DFT results

α-cristobalite SiO2(101) slab with 4.9 single Si–OH groups per square nanometer of surface, reaction In-O-H* + ZrCl4 → In-O-ZrCl3* + HCl (next cycle's ligand exchange; following O-H* + InMe3 → O-InMe2* + CH4 and then O-InMe2* + H2O → O-InMe(OH)* + CH4 and then O-InMe(OH)* + H2O → O-In(OH)2* + CH4; the grafted In is bonded to one O and one OH of the surface), slab area 1.63 nm² per cell by transition-state theory on rev-vdW-DF2//r2SCAN+rVV10 (remark: r2SCAN+rVV10 missed its lab check on barriers; a lower path may exist; the products lie above the transition state; the starting surface has a lower form) -> log10 of the rate constant of crossing the barrier in s⁻¹ (from the adsorbed state, 100 °C) -0.5, log10 of the rate constant of crossing the barrier in s⁻¹ (from the adsorbed state, 200 °C) 2.4, log10 of the rate constant of crossing the barrier in s⁻¹ (from the adsorbed state, 300 °C) 4.4, log10 of the rate constant of crossing the barrier in s⁻¹ (from the adsorbed state, 400 °C) 5.7